According to harmonic transition-state theory on r2SCAN+rVV10//rev-vdW-DF2, cleavage of fluorine from surface-bound Al(CH$_3$)F$_2$, with Al(CH$_3$)F and F both staying adsorbed, on NiAl(100) terminated by aluminum (remark: the same calculation in rev-vdW-DF2 missed its lab check on barriers) has a log10 of the forward rate constant in s⁻¹ (200 °C) of 7.2, a log10 of the forward rate constant in s⁻¹ (300 °C) of 8.2, a log10 of the forward rate constant in s⁻¹ (400 °C) of 8.9, a log10 of the backward rate constant in s⁻¹ (300 °C, per site at unit coverages) of 9.1 and a log10 of the reaction probability per collision from the gas (300 °C) of 0.0.

According to DFT (r2SCAN), a Si–F defect pair (SiHf–FO) in zircon-type HfSiO$_4$ (charge 0, C1 symmetry, local vibrational mode: the only one, mainly a stretch of Si-F, in a phonon gap) has a share of the mode's kinetic energy (on the defect's F) of 0.53, a share of the mode's kinetic energy (on a Si 1.62 Å from the defect's F) of 0.37 and an angle of the motion from the c axis (for the defect's F) of 57 degrees.

According to binary-encounter-Bethe (BEB) theory on G0W0 levels//ωB97X-D3(BJ), gaseous GeH3Me (name: methylgermane) (remark: not checked against measurements) has an electron energy at the peak of the ionization cross section of 64 eV.

At the r2SCAN+rVV10//rev-vdW-DF2 level, Al(CH3)2Cl adsorbed on Al-terminated θ-CuAl2(001) precovered with 2.2 Me-amd per nm² (1.83 nm² cell, Me-amd: N,N'-dimethylacetamidinate) (remark: the same calculation in rev-vdW-DF2 missed its lab check on clean surfaces; the layer rearranges into a lower form than its reference) shows an adsorption energy (negative if bound) of -1.69 eV.

According to DD-PBE0 on HSE06 geometries, an Al–Al defect pair (AlZr–AlZr) in HfZrO$_4$ (Pc, #7) (polar orthorhombic phase, Hf and Zr in alternate (001) planes, charge -1, spin 1/2, about C1 symmetry, nucleus: Hf with 7 O at 2.06 to 2.33 Å, 3.48 Å from the atom with the most spin) (remark: this charge is never the stable one; the isotropic part lacks core polarization) has an isotropic ¹⁷⁷Hf hyperfine coupling a of -4.73 MHz and an axial ¹⁷⁷Hf hyperfine coupling b (A∥ = a + 2b) of 0.29 MHz.

According to r2SCAN-D4//ωB97X-D3(BJ), the reactant complex of the gas-phase abstraction Ni(tmeda)Cl2 + F → Ni(CH3N(CH3)CH2CHN(CH3)CH3)Cl2 + HF (doublet; tmeda: tetramethylethylenediamine) (remark: not checked against measurements; spin-contaminated) has an enthalpy at 298 K relative to the separated reactants of -256.9 kJ/mol.

According to RPBE//r2SCAN+rVV10, the reaction N-H* + InEt3 → N-InEt2* + C2H6 (first ligand exchange) on (0001) surface of β-Si$_3$N$_4$ covered with NH$_2$ (6.0 nm⁻²) and NH (6.0 nm⁻²) (periodic cell with a 1.50 nm² cross section) (remark: r2SCAN+rVV10 missed its lab check on barriers) has an activation barrier (from the adsorbed state) of 1.27 eV, a transition-state energy (relative to the separated reactants) of 1.48 eV, a reverse barrier (from the adsorbed products) of 1.64 eV and an overall barrier (largest rise from any state to a later one, desorption included) of 1.48 eV.

According to DFT (r2SCAN), a N–C defect pair (NO–CO) in α-Al$_2$O$_3$ (R$\bar{3}$c, #167) (charge +2, C1 symmetry, atom: the defect's N, with 1 C, 4 Al and 1 O as neighbours) has an on-site force constant (stiffest axis, with all other atoms held) of 35.8 eV/Å², an on-site force constant (middle axis, with all other atoms held) of 27.9 eV/Å² and an on-site force constant (softest axis, with all other atoms held) of 17.3 eV/Å².

According to r2SCAN+rVV10, an S vacancy with added 2 F near the interface of amorphous HfO2 on monolayer MoS2 (1.5 Å into the monolayer MoS2 from interface 1) (remark: one site in one model; not checked against measurements) has a passivation reaction energy (negative if exothermic) exchanging atoms with F2 molecules (Fermi level at mid-gap of monolayer MoS2) of -7.40 eV and a passivation reaction energy (negative if exothermic) from 2 HF, releasing H2 (Fermi level at mid-gap of monolayer MoS2) of -1.77 eV.

At the rev-vdW-DF2//r2SCAN+rVV10 level, GaN(0001), with three F for every four top Ga atoms, after adsorbing 3.8 HF per nm² (1.05 nm² cell) (remark: a rebuilt layer, which a real surface needn't reach; the polar slab has an unscreened field) shows a shift of the vacuum level from the unmodified surface (against the potential deep in the slab) of -0.77 eV.

At the ωB97M-V/SMD//B3LYP-D4 level, the second transition state in the aqueous oxidation of the Si-Si bond of SiF3-SiH2CH3 (a cluster model of carbon-doped silicon) by HO2⁻ (3 further explicit waters, etchant at 1 mol/L, multistep oxidation; at this point: Si-O forms, Si-Si breaks and O-O breaks) shows a Si-Si Wiberg bond order (bond to the leaving group) of 0.66, an intrinsic atomic orbital charge on the central Si of 1.73 e and an intrinsic atomic orbital charge on the leaving Si of 0.55 e.

At the r2SCAN+rVV10//rev-vdW-DF2 level, HCOOH* → CHOH* + O* on Rh(111) already carrying 9.9 × 10¹⁴ F adatoms/cm² (simulation cell of 1.01 nm² in the surface plane) (remark: the same calculation in rev-vdW-DF2 missed its lab check on clean surfaces' barriers; the barrier may be too high, as the path starts above the reactants' lowest state; only an estimate, as no saddle converged; the slab's lower magnetic state isn't used) shows an activation barrier from the adsorbed reactant of 2.60 eV, a reverse activation barrier from the separately adsorbed products of 1.83 eV and an energy of the transition state relative to the gas-phase reactant of 0.93 eV.

According to binary-encounter-Bethe (BEB) theory on G0W0 levels//ωB97X-D3(BJ), gaseous Ge(NHMe)(NEtMe) (name: (ethylmethylamido)(methylamido)germanium) (remark: this method missed its lab check) has a peak total electron-impact ionization cross section of 21.2 Å².

According to rev-vdW-DF2//r2SCAN+rVV10, the etch step (*Ge)2GeF2 + Cl(g) → (*Ge)GeClF2 + *Ge• (Cl• breaking the Ge-Ge back bond; once the site has reacted with 1 F2) on Ge(100)-(2×1), with one F on each dimer atom (1.28 nm² cell) (remark: not checked against measurements; without the halogen atom's spin-orbit coupling) has a reaction energy (from the separated reactants to the product, at the best site found) of -2.04 eV.

According to ωB97X-D3(BJ), the reactant complex of the gas-phase oxidative addition Ru(PhEt) + PH3 → RuH(PhEt)(PH2) (triplet; PhEt: ethylbenzene) has a P-H distance (bond that the reaction breaks) of 1.42 Å, a P-H Mayer bond order (bond that the reaction breaks) of 0.93, a Ru-P distance (bond that the reaction forms) of 2.28 Å, a Ru-P Mayer bond order (bond that the reaction forms) of 0.87, a Ru-H distance (bond that the reaction forms) of 3.22 Å and a Ru-H Mayer bond order (bond that the reaction forms) of 0.02.

At the r2SCAN on r2SCAN+rVV10 geometries level, an O atom (in C2H6GaO3; bonded to O and Ga, and to Ga of the surface) of the adsorbed product of the step O-GaMe2* + O3 → O-GaMe(OOOMe)* (earlier: GaMe3 binds at O-H and loses Me as CH4) on hydroxylated β-Ga$_2$O$_3$(010) at a terminal OH coverage of 5.8 nm⁻² and a bridging OH coverage of 5.8 nm⁻² (adsorption density 0.73 nm⁻²) (remark: the product may have lower forms) shows a Bader charge of O (ground state) of -0.68 e, a Bader charge of O (with the core hole, counting its charge) of -0.42 e and an adsorbate's gain of Bader electrons with the core hole (which overstates the charge transfer) of 0.24.

At the r2SCAN ΔSCF on r2SCAN+rVV10 geometries level, a B atom (in B2H6; bonded to 3 H, and to O of the surface) of reacted B2H6 (rearranged) on fluorinated wurtzite ZnO(10$\bar{1}$0) with 11.9 F per nm² (adsorption density 0.75 nm⁻²) (remark: its lab check passed, but had no case like this; the surface is metastable, as it has a lower form; other products may be lower) shows a core-level B 1s binding energy (from the vacuum level of the adsorbate-free surface, calibrated to one measured line) of 196.66 eV.

According to r2SCAN+rVV10, the etch step CF4(g) → CF2 (on 1 N) + 2 F (each on 1 Al), with the surface's Al-N formed, and Al-N parted (CF4 breaking its C-F bond) on adsorbate-free AlN(10$\bar{1}$0) (periodic slab with a lateral area of 0.93 nm²) (remark: crowded by its periodic images) has a zero-point correction to the activation barrier (from the adsorbed state) of -0.08 eV, a zero-point correction to the transition-state energy (relative to the separated reactants) of -0.07 eV, a zero-point correction to the adsorption energy before reaction of 0.01 eV and a zero-point correction to the reaction energy (from the separated reactants to the product) of 0.01 eV.

At the HSE06 on r2SCAN geometries level, an O atom (bonded to 4 Zn; 3.49 Å from the defect) at an O vacancy with one H 2.5 Å away (charge -1; as H on metal; the missing O was bonded to 1 Ga and 2 Zn; the metals nearest to the vacant site are Zn at 1.3 Å, Ga at 1.7 Å, Ga at 2.8 Å, Zn at 2.9 Å and Zn at 3.4 Å) in non-crystalline In–Ga–Zn oxide with [In]:[Ga]:[Zn] = 1:3:6 (remark: such values missed their lab check; a learned potential made the glass; metals trap two of the electrons, and in HSE06 such forms are almost never as stable as charge +1) shows a quadrupole coupling C_Q of ¹⁷O of 0.85 MHz.

According to ωB97M-V/SMD//B3LYP-D4, the aqueous GeH$_2$(OH)-SiH$_3$ + NH$_2$O⁻ reaction (Ge–Si cleavage, SiGe cluster model) (plus 3 explicit H2O, etchant conc. 1 M, proceeding associatively) (remark: this method missed its lab check) has a Gibbs energy of the product complex relative to the separated reactants (25 °C) of -13.1 kJ/mol.

According to hybrid DFT (HSE06), Zn on Si's site next to interstitial Li in diamond cubic Si (Fd-3m) (charge 0, spin 1/2, about C1 symmetry, nucleus: Si with 3 Si at 2.33 to 2.37 Å, 1 Zn at 2.45 Å and 1 Li at 2.65 Å, 3.85 Å from the atom with the most spin) (remark: probably depends on the cell's size; the isotropic part lacks core polarization) has a principal ²⁹Si hyperfine value (smallest in size) of -24.9 MHz, a principal ²⁹Si hyperfine value (middle in size) of -26.0 MHz and a principal ²⁹Si hyperfine value (largest in size) of -68.0 MHz.

At the r2SCAN on HSE06 geometries level, a C–C defect pair (CSi–CSi) in 3C-SiC (3C polytype, charge +1, spin 1/2, about Cs symmetry, nucleus: Si with 4 C at 1.88 to 1.92 Å, 4.3 Å from the atom with the most spin) shows a net spin on the atom (in its Voronoi cell) of 0.011 electrons.

According to r2SCAN+rVV10, (Ca, Ti) co-doped layered hexagonal GaN with 16.7% Ca and 16.7% Ti on the cation sites, layers held flat (ε$_{xx}$ = ε$_{yy}$ = 0% referred to the wurtzite phase's (0001) plane, one SQS realization, Ga$_{32}$Ca$_8$Ti$_8$N$_{48}$) has a mean Bader charge of Ga of 1.66 e, a mean Bader charge of Ca of 1.41 e, a mean Bader charge of Ti of 2.04 e and a mean Bader charge of N of -1.68 e.

At the ωB97M-V/SMD//B3LYP-D4 level, Si–O bond cleavage by aqueous OH⁻ in the low-k organosilicate cluster model Si(CH$_3$)(OH)$_2$-OSiH$_3$ (plus 4 explicit H2O, etchant conc. 1 M, proceeding associatively) (remark: this method missed its lab check) shows a Gibbs energy barrier at 25 °C (largest rise from the reactants or any minimum reached first) of 63.0 kJ/mol, a log10 of the Eyring rate per bond in s⁻¹ (25 °C, 1 mol/L of etchant) of 1.8 and a log10 of the second-order Eyring rate constant per bond in L mol⁻¹ s⁻¹ (25 °C, dilute limit) of 4.3.

According to HSE06 ΔSCF on r2SCAN+rVV10 geometries, a surface O atom (bonded to H and Hf, and to In of the adsorbate; 0.1 Å above the adsorbate-free surface's top heavy atom) beside intact adsorbed InCl3 on ($\bar{1}$11)-oriented monoclinic HfO$_2$ after surface hydroxylation (2.3 × 10¹⁴ terminal and 2.3 × 10¹⁴ bridging OH groups/cm²) (adsorption density 0.76 nm⁻²) (remark: its lab check passed, but had no case like this) has a core-level O 1s binding energy (from the vacuum level of the adsorbate-free surface, calibrated to one measured line) of 536.69 eV and a core-level O 1s binding-energy shift (relative to the substrate's own line) of 1.49 eV.

At the DFT (r2SCAN) level, an isolated 1.76 nm thick (100) slab of cubic TaN (Fm$\bar{3}$m, #225) (number of atomic layers N = 8) shows a density of states at the Fermi level of 0.360 states/(eV atom).

At the RPBE//r2SCAN+rVV10 level, a restructured, hydroxylated h-La$_2$O$_3$(0001) surface bearing OH, after uptake of 5.0 HCl molecules per nm² (lateral cell area of 1.20 nm²) (remark: a rebuilt layer, which a real surface needn't reach) shows a shift of the vacuum level from the unmodified surface (against the potential deep in the slab) of 0.95 eV.

According to LAK on r2SCAN geometries, an O atom (bonded to 2 In and 1 Zn; 3.94 Å from the defect) at interstitial H (charge -1; as H on metal; nearest metals Zn at 1.7 Å, Ga at 2.0 Å, Zn at 2.0 Å, Ga at 3.1 Å and Zn at 3.2 Å) in non-crystalline In–Ga–Zn oxide with [In]:[Ga]:[Zn] = 2:1:2 (remark: such values missed their lab check; a learned potential made the glass; usually not the lowest form at this charge) has a quadrupole coupling C_Q of ¹⁷O of 5.02 MHz.

According to DFT (r2SCAN), a vacancy–O defect pair (VF–OF) in cubic CaF$_2$ (Fm$\bar{3}$m, #225) (most stable geometry for each charge state) (remark: the supercell may bias an open shell's anisotropy; not checked against measurements) has a slope of the formation energy with tensile biaxial strain in the (001) plane (charge +1, Fermi level at the valence band top, minimum over orientations) of -25 meV/%, a slope of the formation energy with tensile biaxial strain in the (001) plane (charge +1, Fermi level at the valence band top, maximum over orientations) of -17 meV/%, a slope of the formation energy with tensile strain under uniaxial stress along [110] (charge +1, Fermi level at the valence band top, minimum over orientations) of -11 meV/% and a slope of the formation energy with tensile strain under uniaxial stress along [110] (charge +1, Fermi level at the valence band top, maximum over orientations) of 2 meV/%.

According to r2SCAN+rVV10, one Ar atom in HfAl$_2$O$_5$ glass (at rest in the lowest-energy site of one cell, centered 0.64 Å from the nearest atom of the pristine glass, shortest contact Ar–Al 2.63 Å) (remark: a learned potential made the glass; bonds of the glass change) has a Bader charge of Ar of -0.04 e, a largest displacement of an atom of the glass of 2.78 Å, a strain energy of the glass of 0.46 eV and a strain energy that stays once the gas is removed of 0.14 eV.

According to r2SCAN+rVV10, the etch step *TiCl3 + *Cl → TiCl4(g) (the Ti is an adatom, and takes Cl from the terrace) on Ti(0001) whose terrace holds 3.4 Cl atoms per nm² (lateral cell area of 1.19 nm²) (remark: r2SCAN+rVV10's magnetism here may be an artefact; the saddle covers only part of the step) has a Ti-Cl distance at the transition state (a bond that the reaction forms) of 4.08 Å, a Ti-Cl distance at the transition state (a bond that the reaction breaks, shortest of 3) of 2.40 Å, a Ti-Cl distance at the transition state (a bond that the reaction breaks, longest of 3) of 2.98 Å and a lower bound on the transition state's imaginary frequency of 114 cm-1.

At the TASK level, orthorhombic Ta$_3$B$_4$ (Immm, #71) (remark: not checked against measurements) shows a product ρλ of resistivity and mean free path (constant mean free path, along a) of 8.91 ×10⁻¹⁶ Ω m², a product ρλ of resistivity and mean free path (constant mean free path, along b) of 11.2 ×10⁻¹⁶ Ω m², a product ρλ of resistivity and mean free path (constant mean free path, along c) of 12.9 ×10⁻¹⁶ Ω m² and a product ρλ of resistivity and mean free path (constant mean free path, averaged over directions) of 10.7 ×10⁻¹⁶ Ω m².